Q: What does LDA give for a sheet of SO6I2 (C2/c) (1 layer)?
A: The computed smallest direct gap is 2.125 eV.

Task: estimate the PBE result for the (110) surface of zinc-blende CdS (F-43m) (8.4 Å film).
Answer: ionization energy 6.01 eV
When CdS (phase not stated) is measured, the ionisation energy is 6.7 eV (single crystal, (110) face, 1x1 surface).

Task: estimate the HSE06@PBE result for the (110) surface of zinc-blende InP (F-43m) (10.5 Å film).
Answer: computed band gap 1.66 eV
In the lab, bulk InP (zincblende, F-43m) shows a band gap of 1.42 eV (direct).

Task: estimate the PBEsol result for Fe2Ni2AsP (R-3m).
Answer: lattice constant a 3.717 Å, lattice constant c 18.26 Å, density 7.639 g/cm³, mean distance to the nearest neighbour 2.247 Å and shortest distance between two atoms 2.219 Å

Q: What does r²SCAN give for a neutral N vacancy (site 6 of 6) in AlB5N6 (Cm) (36-atom cell, from the pure elements) (remark: doubtful: it includes the strain energy of another functional's geometry)?
A: The formation energy is 6.89 eV.

Q: What does PBEsol give for the (100) surface of MnP-type NiSi (Pnma) (10.3 Å film)?
A: The density of states within about 0.2 eV of the Fermi level is 0.401 states/eV per atom.

Task: estimate the PBE+D4 result for a neutral vacant hydrogen site in CsCaH3 (R-3m) (biaxially strained by -1% in the (111) plane (ordered-cell indices), supercell of 45 atoms).
Answer: computed widest gap near the Fermi level 2.740 eV and computed gap between filled and empty levels 0.000 eV

Task: estimate the PBE result for a neutral vacant silicon site in EuGe2-type BaSi2 (Si-rich case, periodic cell with 54 atoms).
Answer: formation energy 0.82 eV